Calculated properties

Compound; Symmetry; Case; Method; Remark; Result
amorphous In-Ga oxide (In:Ga = 2:1); -; "In atom (with a share of the trapped electrons; neighbours O at 2.10, 2.21, 2.24, 2.29 and 2.37 Å; nearest metal Ga at 3.10 Å; 2.06 Å from the defect) at an O vacancy (charge 0; the missing O was bonded to 2 In and 1 Ga; nearest metals In at 1.9 Å, In at 2.1 Å, Ga at 2.2 Å, In at 3.6 Å and In at 3.6 Å)"; r2SCAN meta-GGA; "such values missed their lab check, which had only other elements; a learned potential made the glass; it may ionize in a larger cell; the sign means little, as η is near 1"; "¹¹⁵In quadrupolar coupling constant C_Q -128 MHz; quadrupole asymmetry parameter η 0.99"
a-HfO₂ terminated by OH at an areal density of 6.7 nm⁻²; -; loss peak (mostly the O-H stretch of hydrogen-bonded OH bonded to two Hf) in the infrared difference spectrum (after less before, reacting groups only, field normal to the surface, 20 cm-1 line width) of the step O-HfCl3* + H2O → O-HfCl2(OH)* + HCl (earlier: HfCl4 binds at O-H and loses Cl as HCl), A_cell = 1.2 nm²; r2SCAN+rVV10; "such values missed their lab check in r2SCAN+rVV10; one small patch, and a learned potential made the glass; the product may have lower forms"; ω_harm 2540 cm-1
unfunctionalized AlN(10-10); -; ordered monolayer of the sulfonic acid C12H26O3S (R-SO3H → RSO3* + H*, R = dodecyl, H* on a surface anion); r2SCAN+rVV10 on rev-vdW-DF2 geometries; "not checked against measurements; a small difference, which magnifies errors"; "incremental reaction energy per added molecule (2.59 → 3.24 nm⁻², negative if exothermic) -6.4 eV; incremental reaction energy per added molecule (3.24 → 4.32 nm⁻², negative if exothermic) -3.7 eV"
gallium phosphide (GaP); F-43m; Si on P's site at the perfect screw dislocation, Burgers vector 1/2⟨110⟩, line along ⟨110⟩, core structure: glide set, reconstructed with a double period, one defect per 15.4 Å of line; dielectric-dependent r2SCAN hybrid on r2SCAN geometries; the same calculation in r2SCAN missed its lab check in Si; segregation energy to the dislocation for charge state -1, sign chosen so that positive means attraction 0.76 eV
SiH3SiHSiH3 adsorbed on Si-terminated tetragonal WSi2(112) precovered with 4.8 CH3 per nm²; -; 1.24 nm² cell; optB88-vdW//rev-vdW-DF2; "the same calculation in rev-vdW-DF2 missed its lab check on clean surfaces; the layer rearranges into a higher form than its reference, and a lower one may exist"; "formation energy (reference species: SiH₄(g), H₂(g)) 0.09 eV; coverage-induced change in adsorption energy from the clean surface (positive if weaker) 1.25 eV"
a-InGaZnO (In:Ga:Zn = 1:4:1); -; random atom, defect-free; r2SCAN ΔSCF; "not checked against measurements; a learned potential made the glass"; "Ga 2p BE shift vs. the defect-free film's Ga mean (average of 16 sites) -0.01 eV; Ga 2p core-level binding energy shift relative to the Ga average in the defect-free film (minimum over 16 sites) -0.35 eV; E_b(Ga 2p, highest of 16 sites) − E_b(Ga 2p, defect-free film mean) 0.37 eV; Ga 2p XPS BE shift variability between sites (1 SD, n = 16) 0.19 eV; In 3d BE shift vs. the defect-free film's In mean (average of 16 sites) -0.07 eV; In 3d core-level binding energy shift relative to the In average in the defect-free film (minimum over 16 sites) -0.50 eV"
gaseous SnCl3(NiPr2); -; name: trichloro(diisopropylamido)tin; binary-encounter-Bethe (BEB) theory on G0W0 levels//ωB97X-D3(BJ); not checked against measurements; "total electron impact ionisation cross-section at 70 eV 33.0 Å²; total electron impact ionisation cross-section at 100 eV 31.8 Å²; total electron impact ionisation cross-section at 200 eV 24.7 Å²; total electron impact ionisation cross-section at 500 eV 14.3 Å²; total electron impact ionisation cross-section at 1000 eV 8.57 Å²"
CH3OH adsorbed on Ru(10-15) precovered with 5.9 C2H5 per nm²; -; 1.35 nm² cell; r2SCAN+rVV10//rev-vdW-DF2; "the same calculation in rev-vdW-DF2 missed its lab check on clean surfaces; the layer has a lower arrangement that the search missed; the search may have missed a lower arrangement of the layer"; "adsorption energy, with more negative values meaning stronger binding -0.72 eV; coverage-induced change in adsorption energy from the clean surface (positive if weaker) 0.48 eV"
reaction of adsorbed N₂H₄ with adsorbed I to give adsorbed NH₂NH and adsorbed HI on Mo(321) pre-covered with 5.4 I atoms per nm²; -; lateral cell area: 1.11 nm²; harmonic transition-state theory on rev-vdW-DF2; "this method missed its lab check on clean surfaces' barriers; the layer rearranges into a higher form than its reference, and a lower one may exist"; "log₁₀(k_1/s⁻¹), forward step, per site with θ = 1 for each adsorbed reactant, T = 200 °C 0.1; log₁₀(k_1/s⁻¹), forward step, per site with θ = 1 for each adsorbed reactant, T = 300 °C 2.4; log₁₀(k_1/s⁻¹), forward step, per site with θ = 1 for each adsorbed reactant, T = 400 °C 4.0; log10 of the reverse rate constant in s⁻¹ at 300 °C, per site at unit coverages 9.1"
Si(100) 2×1 with both atoms of every dimer bearing one Cl; -; "etch step (*Si)GeCl3 + *Si-Cl → *Si-*Si + GeCl4(g), where the two that stay were already bonded before the step (GeCl4 leaving, with a neighbour's Cl; once the site has reacted with 2 Cl2; Ge in place of the reacting Si atom), A = 1.18 nm² per surface cell"; rev-vdW-DF2//r2SCAN+rVV10; "not checked against measurements; includes the strain of a crowded layer; the atom is taken from another neighbour than the equation's"; energy change of the step to separated products, at the best site found -0.32 eV
bare Rh(111); -; "band of the antisymmetric Rh-N stretch of N bonded to two C and two Rh (mixed with the skeletal bend at N bonded to two C and two Rh; one mode per cell) at the reacting site before the step NMe2* + H* → HNMe2 (earlier: HNMe2 dissociates at a bond to H), 1.0 nm² cell"; DFT (PBEsol); such values missed their lab check in r2SCAN+rVV10; ω_harm 429 cm-1
clean bixbyite In₂O₃(111) surface; -; Si atom (bonded to 2 N and 2 C) of intact adsorbed SiMe2(NMe2)2, adsorption density 0.56 nm⁻²; PBEsol ΔSCF on r2SCAN+rVV10 geometries; its lab check passed, but had no case like this; binding energy E_b of the silicon 2p3/2 level with respect to the vacuum level of the surface without adsorbates (calibrated to one measured line) 106.98 eV
rhombohedral perovskite lanthanum aluminate; -; N atom occupying an O lattice site complexed with a Ca atom occupying a La lattice site, energetically preferred configuration in each charge state; HSE06 hybrid DFT; "rough, as the host's stress is far from linear; depends on the cell's size; not checked against measurements"; "Ω_rel for q = +4 with E_F at the valence-band maximum 13.3 Å3; relaxation volume (charge state +4, electron reservoir at the CBM) 7.5 Å3; rate of change of the formation energy with equibiaxial tensile strain in (001), charge +4, Fermi level at the top of the valence band -169 meV/%; lowest slope of formation energy vs. tensile strain among defect orientations, uniaxial stress along [100], charge +4, Fermi level at the valence band maximum -167 meV/%; max. dE_f/dε over orientations (uniaxial stress ∥ [100], tensile ε > 0, q = +4, E_F = E_VBM) 149 meV/%"
a-InGaZnO (In:Ga:Zn = 3:1:2); -; "Zn atom (bonded to 5 O; 3.65 Å from the defect) at an O vacancy (charge +2; the missing O was bonded to 4 In; nearest metals In at 2.3 Å, In at 2.4 Å, In at 2.5 Å, In at 2.6 Å and Ga at 3.5 Å)"; LAK on r2SCAN geometries; "such values missed their lab check; a learned potential made the glass"; QCC C_Q for Zn-67 19.0 MHz
bare CoSi2(111), ending in a Si-Co-Si trilayer; -; C atom (bonded to H, 2 C and Zr) of intact adsorbed ZrCp(NMe2)3, coverage 0.91 per nm²; r2SCAN ΔSCF on r2SCAN+rVV10 geometries; "its lab check passed, but had no case like this; partly dissociated, with a bond stretched by over 18%; a charge-transfer final state, so the main line may lie higher"; C 1s core-level binding energy (CLBE, Fermi-level reference, aligned to one measured peak) 283.91 eV
zinc-blende GeSi; F-43m; Rh atom occupying a Si lattice site, ordered cell, charge-neutral, 1 unpaired e⁻, n_d = 1e20 cm⁻³, at 300 K, within the RTA; PBEsol (partly with r2SCAN force constants) + T-matrix and Boltzmann transport; "the same calculation in r2SCAN missed its lab check; leaves out scattering by the defect's spin or reorientation; rough, as its electronic state depends on the k-points; the real, disordered material conducts heat much less well"; "frequency at which the cumulative κ_L reaches 50% of its total 2.4 THz; phonon MFP Λ at κ_cum/κ_L = 50% 92 nm"